CrSbSe4 (C2/m) / HSE06 hybrid DFT / theoretical energy band gap: 0.00 eV
monoclinic La2PtZn (No. 11) / r2SCAN meta-GGA / ΔE_f: -0.79 eV per atom